r2SCAN+rVV10 shifted to the HSE06 gap run on GaHSe (No. 8) finished: refractive index extrapolated to infinite wavelength = 2.36, ion-clamped dielectric constant = 5.58, refractive index at 589 nm = 2.51, static electronic birefringence = 0.142, birefringence at 589 nm = 0.151, V-number = 12
DFT (r2SCAN) run on Sc2Fe3Ge4 (Fmmm) finished: first-neighbor distance r(Fe–Ge) = 2.46 angstrom, first-neighbor distance r(Sc–Ge) = 2.84 angstrom